First-principles data

Formula & Case & Method & Remark & Mean reaction energy between zero coverage and this coverage [eV] \\
\hline
initially clean Ag(111) after adsorption of 1.2 O atoms per nm² & reaction O(g) → O(surface), 0.86 nm² cell & r²SCAN+rVV10 & this method missed its lab check & -3.49 \\